## MoCr [Pm-3m]
r2SCAN results
absorption cross section per particle volume (C_abs/V) for a small sphere immersed in water, 400 to 700 nm: 7.7 μm²/μm³
absorption cross section per particle volume (C_abs/V) for a small sphere immersed in water, 700 to 1350 nm: 3.2 μm²/μm³

## orthorhombic cesium cadmium molybdenum fluoride (CsCdMoF₆) [Imma]
r2SCAN+U results
magnetic moment per atom: 0.00 μB/atom

## hexagonal Sc₃PdCu₂In₃ intermetallic [P-62m]
r2SCAN results
hyperbolic spectral bandwidth Δ(ħω): 0.00 eV
average interband ε₂ between 800 and 2500 nm: 31

## rhombohedral InGa₃Sn₃ intermetallic [R-3], 119Sn nuclear gamma resonance (NGR) spectrum
r2SCAN results
Sn Mössbauer shift δ (w.r.t. CaSnO₃ or SnO₂): 2.74 mm/s
Sn quadrupole splitting: -0.21 mm/s
Sn-site Vzz: 2.33 ×10²¹ V/m²
electric field gradient asymmetry η at the tin nucleus: 0.80